Within HSE06 ΔSCF on r²SCAN+rVV10 geometries, a Cl atom (bonded to Ta; one of 5 alike) of intact adsorbed TaCl5 on Si(100)-(2×1), with one NH2 and one H on each dimer, and every NH2 on the same side of the row (coverage 0.85 per nm²) (remark: its lab check passed, but had no case like this; less sure, as electrons probably drifted into a level that the hole pulls down) is found to have an E$_B$(Cl 2p3/2) (adsorbate-free surface E$_{vac}$ = 0, calibrated to one experimental line) of 203.45 eV.